First-principles data

Within HISS, F at an O vacancy near the interface of SiO₂ with the polar faces of 4H-SiC (0.7 Å into a-SiO₂ from interface 2, SiO₂/4H-SiC(0001̄) (C face)) (remark: one site in one model; not checked against measurements) is found to have a binding energy (positive if bound) relative to a free F atom (charge +1 before and after) of 5.05 eV.